Calculated properties

Q: What does BEEF-vdW give for Cr1 Ni1 P1 Pt4 in P4/mmm?
A: The volume is 14.9 A^3/atom.

Q: What does GGA-PBEsol give for Co1 Ni5 in P-62m?
A: The transverse acoustic velocity vT in polycrystalline form is 3.193 km s⁻¹ and the Debye temperature ΘD from the average sound velocity is 487.6 K.

Task: estimate the PET-OMAD-S (machine-learned potential) result for Cd2 Ge1 Se4 in Aem2.
Answer: transverse acoustic velocity vT in polycrystalline form 1.668 km s⁻¹ and Debye temperature ΘD from the average sound velocity 187.5 K

Q: What does GGA-PBEsol give for Li1 Ta1 Te2 in P63/mmc?
A: The volume is 22.0 A^3/atom.